Calculated properties

In the lab, Ta (Im-3m) shows a mean surface energy of 2.5 J/m² (at the melting point). Calculations on the (111) surface of β-Ta (P42/mnm) with r²SCAN yield a surface energy σ of 2.83 J m-2.